With WC, we obtain for A15 V3Ir (space group Pm-3n) (+3.6% biaxial strain in the (111) plane) an electronic density of states near the Fermi level (within about 0.2 eV) of 0.747 states/eV per atom.
With DFT-HSE06, we obtain for Nb$_{2}$W$_{3}$C$_{2}$N$_{3}$ (space group P-6m2) an electronic density of states near the Fermi level (within about 0.2 eV) of 0.155 states/eV per atom.
Calculations on B20 RhGe with DFT-PBEsol (remark: doubtful: the average over energy may be far from the value at the Fermi level itself, and can even change the other way) yield an electronic density of states near the Fermi level (within about 0.2 eV) of 0.259 states/eV per atom.
With mBEEF, we obtain for Ti$_{5}$WSb$_{2}$ (space group P-4m2) (remark: doubtful: the average over energy may be far from the value at the Fermi level itself, and can even change the other way) an electronic density of states near the Fermi level (within about 0.2 eV) of 1.387 states/eV per atom.
Calculations on Ru$_{3}$Pt$_{2}$Ni (space group P4/mmm) (biaxially strained by +1.5% in the (100) plane) with SCAN yield an electronic density of states near the Fermi level (within about 0.2 eV) of 1.180 states/eV per atom.
With optB86b-vdW, we obtain for TiAgZnSn (space group P4mm) an electronic density of states near the Fermi level (within about 0.2 eV) of 0.561 states/eV per atom and a Fermi-surface average of v$_{F}$ of 3.291 10⁵ m/s.
With r²SCAN+rVV10, we obtain for Cd$_{2}$Pb$_{2}$AsP$_{2}$Sb (space group C2) an electronic density of states near the Fermi level (within about 0.2 eV) of 0.030 states/eV per atom.
With DFT-HSE06, we obtain for La$_{2}$SbTe (space group R-3m) an electronic density of states near the Fermi level (within about 0.2 eV) of 0.367 states/eV per atom, a Fermi-surface average of v$_{F}$ of 7.029 10⁵ m/s, a Hill shear modulus of 30.47 GPa, an E$_{VRH}$ of 77.61 GPa, an elastic modulus C$_{11}$ of 97.01 GPa and an elastic modulus C$_{12}$ of 31.17 GPa.